Relaxed structures from a DFT study of MgZnO2 (Pmc21) with W on 6.25% of the Mg sites (1.3×10²¹ cm⁻³); ordered alloy, periodic array of neutral dopants, at the undoped r2SCAN lattice

They can include metastable forms, forms that only their symmetry keeps from distorting, and reference structures, such as a clean host or a free molecule. Many lattices were held, and may come from another functional.

A doped cell (15 Mg, 32 O, 1 W and 16 Zn atoms, net moment 2 μB), relaxed in r2SCAN on the undoped crystal's lattice:
64
Lattice="6.5291 5.614 5.1527 -6.5291 -5.614 5.1527 6.5291 -5.614 -5.1527" pbc="T T T"
Mg 3.272 -6.57 -2.568
Zn 4.929 -3.739 -2.591
Zn 8.129 -3.739 -2.591
O 3.308 -4.691 -1.987
O 6.529 -4.712 -1.937
Zn 1.741 -1.868 -0.079
Zn 1.576 -7.432 -0.026
Mg 3.281 -4.657 -0.007
Mg 6.529 -4.642 0.036
Zn 4.924 -1.878 -0.001
Zn 8.135 -1.878 -0.001
W 0 -10.773 0.131
O 1.494 -9.342 0.517
O 3.224 -6.522 0.601
O 0 -6.448 0.613
O 4.904 -3.756 0.619
O 8.154 -3.756 0.619
O 1.661 -3.719 0.561
O 3.316 -0.924 0.618
O 6.529 -0.901 0.582
O 9.742 -0.924 0.618
O 0 -1.212 0.942
Mg 6.529 -0.935 2.546
Mg -3.237 -6.566 2.561
Mg 3.237 -6.566 2.561
Mg 0 -6.544 2.574
Zn -1.643 -3.738 2.56
Zn 1.643 -3.738 2.56
Zn 4.874 -3.714 2.608
Zn 8.184 -3.714 2.608
Mg 3.257 -0.956 2.585
Zn 4.88 1.826 2.56
Zn 8.178 1.826 2.56
Mg 0 -1.035 2.924
O -1.616 -7.485 3.155
O 1.616 -7.485 3.155
O -3.264 -4.702 3.167
O 0 -4.669 3.161
O 3.264 -4.702 3.167
O 4.907 -1.831 3.151
O 8.151 -1.831 3.151
O 3.221 0.923 3.166
O 6.529 0.924 3.175
O 6.529 -4.656 3.267
O -1.687 -1.9 3.252
O 1.687 -1.9 3.252
Mg -3.329 -4.68 5.133
Mg 3.329 -4.68 5.133
Mg 0 -4.647 5.134
Zn 4.953 -1.818 5.126
Mg 3.248 0.957 5.146
Mg 6.529 1.022 5.146
Zn 4.788 3.746 5.074
Zn -1.688 -1.904 5.237
Zn 1.688 -1.904 5.237
O -1.673 -3.797 5.731
O 1.673 -3.797 5.731
O 5.035 -3.728 5.67
O 0 -0.923 5.736
O 4.868 1.895 5.714
O 3.305 -0.908 5.754
Mg 0 -0.962 7.733
O -1.656 -1.891 8.241
O 1.656 -1.891 8.241

A doped cell (15 Mg, 32 O, 1 W and 16 Zn atoms, net moment 2 μB), relaxed in r2SCAN on the undoped crystal's lattice:
64
Lattice="6.5291 5.614 5.1527 -6.5291 -5.614 5.1527 6.5291 -5.614 -5.1527" pbc="T T T"
Mg 3.283 -6.54 -2.585
Zn 4.962 -3.752 -2.49
Zn 8.096 -3.752 -2.49
O 3.294 -4.693 -1.958
O 6.529 -4.69 -1.798
Zn 1.585 -7.505 0.016
Mg 3.238 -4.662 0.005
Zn 4.897 -1.855 0.001
Zn 8.161 -1.855 0.001
Zn 1.631 -1.819 -0.006
Mg 6.529 -4.678 0.168
O 3.235 -6.551 0.6
O 0 -6.489 0.613
O 1.612 -3.705 0.565
O 4.854 -3.738 0.61
O 8.204 -3.738 0.61
O 3.264 -0.908 0.605
O 6.529 -0.915 0.611
O 9.794 -0.908 0.605
O 0 -0.745 0.647
O 1.492 -9.416 0.666
Mg -3.254 -6.582 2.575
Mg 0 -6.554 2.587
Mg 3.254 -6.582 2.575
Zn -1.59 -3.735 2.557
Zn 1.59 -3.735 2.557
Zn 4.74 -3.673 2.564
Zn 8.318 -3.673 2.564
Mg 6.529 -0.953 2.574
Mg 0 -0.885 2.65
Mg 3.246 -0.926 2.567
Zn 4.858 1.827 2.568
Zn 8.2 1.827 2.568
O 6.529 -4.852 2.731
O -1.629 -1.854 3.127
O 1.629 -1.854 3.127
O -1.624 -7.468 3.174
O 1.624 -7.468 3.174
O -3.195 -4.706 3.174
O 0 -4.691 3.198
O 3.195 -4.706 3.174
O 4.876 -1.817 3.175
O 8.183 -1.817 3.175
O 3.235 0.921 3.194
O 6.529 0.924 3.152
W 6.529 -4.67 4.597
Zn -1.684 -1.9 5.104
Zn 1.684 -1.9 5.104
Mg 6.529 0.981 5.122
Zn 4.898 3.795 5.147
Mg -3.331 -4.664 5.15
Mg 0 -4.651 5.167
Mg 3.331 -4.664 5.15
Zn 4.944 -1.891 5.169
Mg 3.291 0.952 5.158
O -1.676 -3.77 5.732
O 1.676 -3.77 5.732
O 0 -1.017 5.659
O 4.917 1.909 5.717
O 5.037 -3.802 5.819
O 3.294 -0.937 5.752
Mg 0 -1.211 7.578
O -1.649 -1.901 8.31
O 1.649 -1.901 8.31

A doped cell (15 Mg, 32 O, 1 W and 16 Zn atoms, net moment 2.8 μB), relaxed in r2SCAN on the undoped crystal's lattice:
64
Lattice="6.5291 5.614 5.1527 -6.5291 -5.614 5.1527 6.5291 -5.614 -5.1527" pbc="T T T"
Mg 3.288 -6.559 -2.584
Zn 4.875 -3.755 -2.43
Zn 8.183 -3.755 -2.43
O 6.529 -4.704 -1.959
O 3.251 -4.711 -1.945
Zn 1.563 -7.448 -0.041
Mg 3.236 -4.683 0.02
Mg 6.529 -4.7 0.014
Mg 0 -4.609 0.002
Zn 1.636 -1.853 -0.005
Zn 4.906 -1.879 0.01
Zn 8.152 -1.879 0.01
O 3.225 -6.567 0.589
O 0 -6.452 0.648
O 4.896 -3.785 0.572
O 8.163 -3.785 0.572
O 1.636 -3.73 0.597
O 0 -0.854 0.555
O 3.279 -0.936 0.604
O 6.529 -0.916 0.597
O 9.78 -0.936 0.604
O 1.709 -9.455 0.673
Zn 4.821 -3.693 2.526
Zn 8.238 -3.693 2.526
Mg 0 -0.944 2.539
Mg 3.255 -6.588 2.558
Mg 0 -6.548 2.604
Zn -1.616 -3.736 2.58
Zn 1.616 -3.736 2.58
Mg 3.241 -0.945 2.568
Mg 6.529 -0.946 2.563
Zn 4.896 1.855 2.583
Zn 8.163 1.855 2.583
O 6.529 -4.774 3.143
O 4.878 -1.84 3.123
O 8.18 -1.84 3.123
O -1.626 -7.477 3.169
O 1.626 -7.477 3.169
O -3.269 -4.71 3.174
O 0 -4.686 3.209
O 3.269 -4.71 3.174
O -1.619 -1.851 3.154
O 1.619 -1.851 3.154
O 3.278 0.903 3.208
O 6.529 0.914 3.187
W 6.529 -4.304 5.028
Mg -3.187 -4.713 5.136
Mg 3.187 -4.713 5.136
Zn -1.643 -1.871 5.141
Zn 1.643 -1.871 5.141
Zn 4.966 -1.834 5.112
Zn 4.893 3.761 5.148
Mg 0 -4.651 5.169
Mg 3.293 0.931 5.172
O -1.628 -3.75 5.747
O 1.628 -3.75 5.747
O 3.304 -0.953 5.742
O 4.893 1.884 5.749
O 4.82 -3.841 5.825
O 0 -0.943 5.767
Mg 0 -1.062 7.718
Mg 3.274 -0.974 7.711
O -1.653 -1.877 8.313
O 1.653 -1.877 8.313

A doped cell (15 Mg, 32 O, 1 W and 16 Zn atoms, net moment 2 μB), relaxed in r2SCAN on the undoped crystal's lattice:
64
Lattice="6.5291 5.614 5.1527 -6.5291 -5.614 5.1527 6.5291 -5.614 -5.1527" pbc="T T T"
Mg 3.299 -6.538 -2.597
Zn 4.888 -3.766 -2.414
Zn 8.172 -3.766 -2.413
O 3.248 -4.701 -1.924
O 6.53 -4.72 -1.911
Zn 1.415 -7.497 -0.078
Mg 3.216 -4.715 0.036
Mg 6.53 -4.728 0.045
Zn 4.916 -1.915 0.024
Zn 8.144 -1.914 0.023
Zn 1.646 -1.824 -0.013
O 0 -0.889 0.548
O 3.155 -6.623 0.561
O 4.889 -3.821 0.593
O 8.17 -3.82 0.593
O 1.65 -3.698 0.592
O 3.305 -0.958 0.59
O 9.755 -0.957 0.59
O 6.53 -0.915 0.57
O 0 -6.309 0.686
O 1.71 -9.669 0.751
Mg 3.224 -6.604 2.532
Mg 0 -0.938 2.53
Mg 6.53 -0.915 2.535
Mg 0 -6.526 2.613
Zn -1.606 -3.722 2.567
Zn 1.608 -3.723 2.568
Zn 4.819 -3.67 2.553
Zn 8.24 -3.67 2.552
Mg 3.232 -0.923 2.556
Zn 4.875 1.868 2.576
Zn 8.183 1.868 2.577
O -3.255 -4.717 3.148
O 3.256 -4.717 3.15
O 4.875 -1.801 3.062
O 8.185 -1.801 3.062
O -1.61 -7.49 3.183
O 1.611 -7.49 3.182
O 6.53 -4.752 3.158
O 0.001 -4.658 3.228
O -1.619 -1.843 3.158
O 1.62 -1.842 3.157
O 3.283 0.913 3.231
O 6.529 0.952 3.16
W 6.531 -4.269 5.047
Mg -3.177 -4.741 5.113
Mg 3.179 -4.739 5.115
Zn -1.673 -1.871 5.143
Zn 1.673 -1.871 5.142
Zn 5.114 -1.883 5.075
Mg 6.53 1.082 5.131
Zn 4.883 3.79 5.137
Mg 0.001 -4.639 5.179
Mg 3.314 0.899 5.191
O -1.639 -3.754 5.743
O 1.64 -3.753 5.744
O 3.374 -1.009 5.714
O 4.88 1.917 5.744
O 0 -0.976 5.78
O 4.821 -4.045 5.9
Mg 0.001 -1.049 7.736
Mg 3.305 -0.991 7.685
O -1.667 -1.863 8.296
O 1.667 -1.862 8.297
